formula & space group & functional & result \\
\hline
olivine MgFeSiO$_4$ & - & r2SCAN+U & rms displacement of Mg along the a axis at 298 K 0.069 Å; rms displacement u$_{rms}$ of Mg along [010] at T = 298 K 0.077 Å; √⟨u_c²⟩ of Mg at 298 K 0.076 Å; rms displacement of Fe along the a axis at 298 K 0.083 Å; rms displacement u$_{rms}$ of Fe along [010] at T = 298 K 0.073 Å; √⟨u_c²⟩ of Fe at 298 K 0.068 Å \\
francisite-type YCu$_3$O$_2$(SeO$_3$)$_2$Cl & - & r2SCAN meta-GGA & rms displacement of Se along the a axis at 298 K 0.085 Å; rms displacement u$_{rms}$ of Se along [010] at T = 298 K 0.081 Å; √⟨u_c²⟩ of Se at 298 K 0.079 Å; rms displacement of Cl along the a axis at 298 K 0.268 Å; rms displacement u$_{rms}$ of Cl along [010] at T = 298 K 0.210 Å; √⟨u_c²⟩ of Cl at 298 K 0.135 Å \\
GeSi2As3 & C2/m & r2SCAN+rVV10 & rms displacement of Ge along the a axis at 298 K 0.128 Å; rms displacement u$_{rms}$ of Ge along [010] at T = 298 K 0.091 Å; √⟨u_c²⟩ of Ge at 298 K 0.114 Å; rms displacement of Si along the a axis at 298 K 0.113 Å; rms displacement u$_{rms}$ of Si along [010] at T = 298 K 0.091 Å; √⟨u_c²⟩ of Si at 298 K 0.102 Å \\
CaSc$_2$Se$_4$ & P2/m, No. 10 & r2SCAN+rVV10 & rms displacement of Ca along the a axis at 298 K 0.110 Å; rms displacement u$_{rms}$ of Ca along [010] at T = 298 K 0.091 Å; √⟨u_c²⟩ of Ca at 298 K 0.090 Å; rms displacement of Sc along the a axis at 298 K 0.086 Å; rms displacement u$_{rms}$ of Sc along [010] at T = 298 K 0.086 Å; √⟨u_c²⟩ of Sc at 298 K 0.096 Å \\
CoP$_2$O$_6$ & C2/c, No. 15 & r2SCAN+U & rms displacement of O along the a axis at 298 K 0.086 Å; rms displacement u$_{rms}$ of O along [010] at T = 298 K 0.102 Å; √⟨u_c²⟩ of O at 298 K 0.091 Å \\
kagome Fe$_3$Sn$_2$ & - & r2SCAN meta-GGA & √⟨u_c²⟩ of Fe at 298 K 0.090 Å; rms thermal displacement of Fe atoms normal to the c axis at 298 K 0.087 Å; √⟨u_c²⟩ of Sn at 298 K 0.091 Å; rms thermal displacement of Sn atoms normal to the c axis at 298 K 0.084 Å \\
Mn$_2$(SO$_4$)(OH)$_2$ & C2/c, No. 15 & r2SCAN+U & rms displacement of S along the a axis at 298 K 0.081 Å; rms displacement u$_{rms}$ of S along [010] at T = 298 K 0.088 Å; √⟨u_c²⟩ of S at 298 K 0.094 Å; rms displacement of O along the a axis at 298 K 0.106 Å; rms displacement u$_{rms}$ of O along [010] at T = 298 K 0.113 Å; √⟨u_c²⟩ of O at 298 K 0.113 Å \\
KYTe$_2$ & R$\bar{3}$m, No. 166 & r2SCAN+rVV10 & √⟨u_c²⟩ of K at 298 K 0.129 Å; rms thermal displacement of K atoms normal to the c axis at 298 K 0.143 Å; √⟨u_c²⟩ of Y at 298 K 0.114 Å; rms thermal displacement of Y atoms normal to the c axis at 298 K 0.101 Å; √⟨u_c²⟩ of Te at 298 K 0.107 Å; rms thermal displacement of Te atoms normal to the c axis at 298 K 0.105 Å \\